DFT results

r2SCAN+rVV10 shifted to the HSE06 gap predicts that Tl3Ba2USe6 [C2/m] has an index of refraction at 5° to the a-axis for a wavelength of 589 nm of 3.02, an index of refraction along b at a wavelength of 589 nm of 3.05 and a 589 nm index of refraction with vibration direction nearly normal to (001) of 3.33.

r2SCAN+rVV10 shifted to the HSE06 gap gives monoclinic Cs<sub>2</sub>SiSeS<sub>2</sub> [C2/m] an index of refraction along b at a wavelength of 589 nm of 1.91, a n at 589 nm along the indicatrix axis 15° from the crystallographic c axis of 2.02 and an index of refraction at 21° to the a-axis for a wavelength of 589 nm of 2.06.

r2SCAN shifted to the HSE06 gap gives BiCuO2 [C2/m] an index of refraction at 6° to the a-axis for a wavelength of 589 nm of 2.41, a 589 nm index of refraction with vibration direction nearly normal to (001) of 2.48 and an index of refraction along b at a wavelength of 589 nm of 2.58.

r2SCAN shifted to the HSE06 gap gives orthorhombic Ac<sub>3</sub>NpO<sub>7</sub> [Cmcm] a n<sub>a</sub>(589 nm) of 2.01, an index of refraction along b at a wavelength of 589 nm of 2.00 and an index of refraction for c-polarized light (589 nm) of 1.97.

r2SCAN+rVV10 shifted to the HSE06 gap predicts that tetragonal C<sub>4</sub>H<sub>2</sub>P<sub>2</sub>OCl<sub>4</sub> [P-42<sub>1</sub>m] has a n(E ⊥ c) at 589 nm of 1.85 and an index of refraction for c-polarized light (589 nm) of 1.87.

r2SCAN+U shifted to the HSE06 gap predicts that Fe4(PO4)3 [C2/c] has an index of refraction along b at a wavelength of 589 nm of 1.66, a n at 589 nm along the indicatrix axis 24° from the crystallographic c axis of 1.67 and an index of refraction at 49° to the a-axis for a wavelength of 589 nm of 1.78.

r2SCAN shifted to the HSE06 gap gives SrNiIO6 [C2, #5] a n at 589 nm along the indicatrix axis 10° from the crystallographic c axis of 1.89, an index of refraction at 12° to the a-axis for a wavelength of 589 nm of 2.18 and an index of refraction along b at a wavelength of 589 nm of 2.23.

r2SCAN+rVV10 shifted to the HSE06 gap predicts that tetragonal Cs<sub>2</sub>KSn<sub>2</sub>Br<sub>7</sub> [I4/mmm] has a n(E ⊥ c) at 589 nm of 2.57 and an index of refraction for c-polarized light (589 nm) of 2.30.

r2SCAN+U shifted to the HSE06 gap predicts that rhombohedral Sr<sub>3</sub>Ce(CO<sub>3</sub>)<sub>3</sub>(PO<sub>4</sub>) [R3m] has a n(E ⊥ c) at 589 nm of 1.67 and an index of refraction for c-polarized light (589 nm) of 1.58. Measurements on it find a refractive index of 1.708 (daqingshanite-(Ce), trigonal, single crystal, at 589 nm, in the basal plane) and a refractive index of 1.609 (daqingshanite-(Ce), trigonal, single crystal, at 589 nm, along c).

r2SCAN+rVV10 shifted to the HSE06 gap predicts that rhombohedral Rb<sub>4</sub>CdCl<sub>6</sub> [R-3c] has a n(E ⊥ c) at 589 nm of 1.65 and an index of refraction for c-polarized light (589 nm) of 1.66. When it is measured, the refractive index is 1.58 (at 589 nm).

r2SCAN+rVV10 shifted to the HSE06 gap gives C30H36Cl4Mn2N6 [P-1] a n at 589 nm along the indicatrix axis 47° from the crystallographic c axis of 1.58, an index of refraction at 20° to the a-axis for a wavelength of 589 nm of 1.78 and a n at 589 nm along the indicatrix axis 43° from the crystallographic c axis of 1.79.

r2SCAN+U shifted to the HSE06 gap predicts that Na3UI2Cl6 [C2/m, #12] has an index of refraction at 43° to the a-axis for a wavelength of 589 nm of 1.24, an index of refraction along b at a wavelength of 589 nm of 2.07 and a n at 589 nm along the indicatrix axis 41° from the crystallographic c axis of 2.33.

r2SCAN shifted to the HSE06 gap predicts that Na2CaEuF8 [I-4m2] has a n(E ⊥ c) at 589 nm of 1.22 and an index of refraction for c-polarized light (589 nm) of 1.27.

r2SCAN+U shifted to the HSE06 gap predicts that monoclinic NaGe<sub>2</sub>VO<sub>6</sub> [C2/c] has a 589 nm index of refraction with vibration direction nearly normal to (001) of 1.79, an index of refraction along b at a wavelength of 589 nm of 1.84 and an index of refraction at 3° to the a-axis for a wavelength of 589 nm of 1.87.

r2SCAN shifted to the HSE06 gap gives Li2Mg2US6 [C2/m, #12] a n(589 nm, E ⊥ ab) of 2.57, a n<sub>a</sub>(589 nm) of 2.70 and an index of refraction along b at a wavelength of 589 nm of 2.80.

r2SCAN+rVV10 shifted to the HSE06 gap predicts that orthorhombic Ba<sub>4</sub>P<sub>2</sub>O [Cmce] has a n<sub>a</sub>(589 nm) of 3.05, an index of refraction along b at a wavelength of 589 nm of 3.12 and an index of refraction for c-polarized light (589 nm) of 3.37.